Computed values

## hexagonal LiYAs (No. 194)
PBE results
density: 4.92 g/cm^3
formation energy with respect to competing phases: 53 meV atom⁻¹
cohesive energy: 3.91 eV atom⁻¹
total density of states (TDOS) at E$_{F}$: 0.66 per eV per atom